Computed values

The etch step (*O)2SiF2 + Cl(g) → (*O)SiClF2 + *O• (Cl• breaking the Si-O back bond, from the Si side) on am-SiO<sub>2</sub> with 4.1 F per nm² of surface (at a site where one Si atom starts bonded to F at 1.56, F at 1.58, O at 1.60, O at 1.61 Å, 1.45 nm² cell) was studied in RPBE//r2SCAN+rVV10 (remark: r2SCAN+rVV10 missed its lab check on barriers; a lower path may exist; one patch of a glass that a learned potential made; one site of one small amorphous model; semilocal DFT tends to lower or remove radicals' barriers; the surface is metastable, as it has a lower form), where its activation barrier (from the adsorbed state) equals 1.41 eV, its reverse barrier equals 0.43 eV and its overall barrier (largest rise from any state to a later one) equals 1.50 eV.